Computed values

According to r2SCAN+rVV10 with HSE06 band edges, tetragonal CuAl2(101)/orthorhombic LaAsTe(001) (remark: this method failed a lab check: a barrier's change between two metals on one substrate) has a Schottky barrier Φn of 0.0764 eV and a Schottky barrier Φp of 0.379 eV. At the r2SCAN+rVV10 with HSE06 band edges level, cubic ScPt(110)/monoclinic Ga2Se3(010) (remark: this method failed a lab check: a barrier's change between two metals on one substrate) shows a Schottky barrier Φn of 0.523 eV and a Schottky barrier Φp of 1.53 eV. According to r2SCAN+rVV10, tetragonal NbPd3(001)/tetragonal Si3Ge(110) [diamond structure (100)] has a smallest cross-interface atomic separation of 2.38 angstrom and an interface dipole potential of -0.115 eV. At the r2SCAN+rVV10 level, tetragonal Ta5Si3(101)/cubic ScAl3(111) shows a work of separation (WoS) of 3.09 J/m^2, a smallest cross-interface atomic separation of 2.62 angstrom and a contact potential difference Φ(film) − Φ(substrate) of -0.124 eV.